DFT results

4H-SiC(000-1) with each top C singly capped by H, 6.1 H per nm² of which are replaced by F, removal of one surface atom as CF4(g), lateral cell area of 0.98 nm²; r2SCAN+rVV10 (remark: not checked against measurements; a rebuilt layer, which a real surface needn't reach; an upper bound; on the hexagonally stacked one of this polytype's two terraces); removal energy of the most easily removed site found, with surface species providing any ligands: 14.72 eV
partially F-substituted Ge(100)-(2×1):Cl (one Cl per dimer atom, 0.8 Cl nm⁻² exchanged for F), removal of one surface atom as GeF(g), lateral cell area of 1.28 nm²; HSE06//r2SCAN+rVV10 (remark: not checked against measurements; an upper bound); removal energy of the most easily removed site found, with surface species providing any ligands: 4.47 eV
HF-treated Al2O3(1-102) (alpha phase, bare before treatment, 12.3 molecules adsorbed per nm²), removal of one surface atom as H2O(g), lateral cell area of 1.22 nm²; r2SCAN+rVV10 (remark: not checked against measurements; a rebuilt layer, which a real surface needn't reach; an upper bound); removal energy of the most easily removed site found, with surface species providing any ligands: 0.86 eV
F-containing amorphous HfO2 (restructured, HF uptake of 5.0 molecules nm⁻²), removal of one surface atom as H2O(g), lateral cell area of 1.20 nm²; HSE06//r2SCAN+rVV10 (remark: not checked against measurements; a rebuilt layer, which a real surface needn't reach; an upper bound; one patch of a glass that a learned potential made); removal energy of the most easily removed site found, with surface species providing any ligands: 1.17 eV
Cl adsorbed on clean InP(110), coverage 5.4 nm⁻², removal of one surface atom as InCl3(g), lateral cell area of 1.47 nm²; RPBE//r2SCAN+rVV10 (remark: not checked against measurements; a rebuilt layer, which a real surface needn't reach; an upper bound); removal energy of the most easily removed site found, with surface species providing any ligands: 2.40 eV
initially bare Rh(100), after adsorbing 7.0 I per nm², removal of one surface atom as RhI3(g), 1.15 nm² cell; r2SCAN+rVV10 (remark: not checked against measurements; an upper bound; its electronic state is in doubt; r2SCAN+rVV10's magnetism here may be an artefact); removal energy of the most easily removed site found, with surface species providing any ligands: 7.09 eV
Au(111) slab, initially bare, with O surface coverage of 10.3 atoms per square nanometre, removal of one surface atom as Au(g), lateral cell area of 0.87 nm²; rev-vdW-DF2//r2SCAN+rVV10 (remark: not checked against measurements; a rebuilt layer, which a real surface needn't reach; an upper bound); removal energy of the most easily removed site found, with surface species providing any ligands: 3.55 eV
Si(111), with one F on each top Si atom, after adsorbing 10.4 F per nm², removal of one surface atom as SiF2(g), 1.15 nm² cell; RPBE//r2SCAN+rVV10 (remark: not checked against measurements; a rebuilt layer, which a real surface needn't reach; an upper bound); removal energy of the most easily removed site found, with surface species providing any ligands: 0.36 eV
α-quartz SiO2(10-10) with 7.6 vicinal silanols per nm², after adsorbing 6.1 HCl per nm², removal of one surface atom as SiCl4(g), 1.31 nm² cell; r2SCAN+rVV10 (remark: not checked against measurements; an upper bound); removal energy of the most easily removed site found, with surface species providing any ligands: 5.10 eV
initially bare hexagonal La2O3(0001), after replacing 7.5 O per nm² by 2 Cl each, removal of one surface atom as LaCl3(g), 1.20 nm² cell; RPBE//r2SCAN+rVV10 (remark: not checked against measurements; a rebuilt layer, which a real surface needn't reach; an upper bound); removal energy of the most easily removed site found, with surface species providing any ligands: 2.95 eV
Cl adsorbed on clean GaAs(110), coverage 17.7 nm⁻², removal of one surface atom as GaCl3(g), lateral cell area of 1.35 nm²; RPBE//r2SCAN+rVV10 (remark: not checked against measurements; a rebuilt layer, which a real surface needn't reach; an upper bound); removal energy of the most easily removed site found, with surface species providing any ligands: -0.55 eV
diamond(100)-(2×1), with one H on each dimer atom, after replacing 7.9 H per nm² by Br, removal of one surface atom as CBr4(g), lateral cell area of 1.01 nm²; rev-vdW-DF2//r2SCAN+rVV10 (remark: not checked against measurements; an upper bound); removal energy of the most easily removed site found, with surface species providing any ligands: 8.88 eV
clean CoSi2(111) (Si-Co-Si trilayer at the surface) after uptake of 12.8 O/nm², removal of one surface atom as CoO(g), lateral cell area of 1.10 nm²; r2SCAN+rVV10 (remark: not checked against measurements; a rebuilt layer, which a real surface needn't reach; an upper bound); removal energy of the most easily removed site found, with surface species providing any ligands: 9.43 eV
GaN(10-10) terminated by one OH per top Ga and one H per top N, loaded with 4.1 HF/nm², removal of one surface atom as GaF3(g), lateral cell area of 0.99 nm²; r2SCAN+rVV10 (remark: not checked against measurements; a rebuilt layer, which a real surface needn't reach; an upper bound); removal energy of the most easily removed site found, with surface species providing any ligands: 6.28 eV
Co(0001) slab, initially bare, with Cl surface coverage of 6.3 atoms per square nanometre, removal of one surface atom as Co(g), lateral cell area of 0.63 nm²; r2SCAN+rVV10 (remark: not checked against measurements; an upper bound); removal energy of the most easily removed site found, with surface species providing any ligands: 5.87 eV
initially bare ZrN(100), after replacing 4.8 N per nm² by 3 F each, removal of one surface atom as ZrF(g), 0.84 nm² cell; r2SCAN+rVV10 (remark: not checked against measurements; a rebuilt layer, which a real surface needn't reach; an upper bound; its electronic state is in doubt); removal energy of the most easily removed site found, with surface species providing any ligands: 5.09 eV
initially bare tetragonal SrTiO3(001), TiO2-ended, after replacing 2.5 O per nm² by 2 F each, removal of one surface atom as TiF4(g), 1.21 nm² cell; RPBE//r2SCAN+rVV10 (remark: not checked against measurements; an upper bound); removal energy of the most easily removed site found, with surface species providing any ligands: 3.23 eV
clean NbN(100) slab, removal of one surface atom as Nb(g), lateral cell area of 0.78 nm²; RPBE//r2SCAN+rVV10 (remark: not checked against measurements; an upper bound); removal energy of the most easily removed site found, with surface species providing any ligands: 7.92 eV
initially clean cubic TaN(100) after adsorption of 7.8 F atoms per nm², removal of one surface atom as TaF(g), lateral cell area of 0.77 nm²; RPBE//r2SCAN+rVV10 (remark: not checked against measurements; an upper bound; r2SCAN+rVV10's magnetism here may be an artefact; the starting surface has a lower form); removal energy of the most easily removed site found, with surface species providing any ligands: 6.26 eV
O adsorbed on clean RuAl(110), coverage 4.0 nm⁻², removal of one surface atom as AlO(g), lateral cell area of 1.00 nm²; rev-vdW-DF2//r2SCAN+rVV10 (remark: not checked against measurements; a rebuilt layer, which a real surface needn't reach; an upper bound; r2SCAN+rVV10's magnetism here may be an artefact); removal energy of the most easily removed site found, with surface species providing any ligands: 7.76 eV
rutile-type SnO2(110) slab with 1.6 HF per nm² adsorbed on its originally bare surface, removal of one surface atom as H2O(g), lateral cell area of 1.29 nm²; rev-vdW-DF2//r2SCAN+rVV10 (remark: not checked against measurements; an upper bound; sensitive to the slab's thickness); removal energy of the most easily removed site found, with surface species providing any ligands: 3.80 eV
Mo(100) slab, initially bare, with H surface coverage of 10.1 atoms per square nanometre, removal of one surface atom as Mo(g), lateral cell area of 0.79 nm²; r2SCAN+rVV10 (remark: not checked against measurements; an upper bound; r2SCAN+rVV10's magnetism here may be an artefact); removal energy of the most easily removed site found, with surface species providing any ligands: 6.40 eV
Ir(100) slab, initially bare, with I surface coverage of 3.4 atoms per square nanometre, removal of one surface atom as IrI3(g), lateral cell area of 1.18 nm²; RPBE//r2SCAN+rVV10 (remark: not checked against measurements; an upper bound); removal energy of the most easily removed site found, with surface species providing any ligands: 6.84 eV
fluorinated monoclinic ZrO2(001), with 7.5 bridging F per nm², after replacing 3.7 O per nm² by 2 F each, removal of one surface atom as ZrF4(g), 1.07 nm² cell; HSE06//r2SCAN+rVV10 (remark: not checked against measurements; an upper bound); removal energy of the most easily removed site found, with surface species providing any ligands: 3.09 eV
a-Si3N4 with mixed NH2/NH termination (restructured, HCl uptake of 3.4 molecules nm⁻²), removal of one surface atom as NH3(g), lateral cell area of 1.16 nm²; rev-vdW-DF2//r2SCAN+rVV10 (remark: not checked against measurements; a rebuilt layer, which a real surface needn't reach; an upper bound; one patch of a glass that a learned potential made; the starting surface has a lower form); removal energy of the most easily removed site found, with surface species providing any ligands: 1.22 eV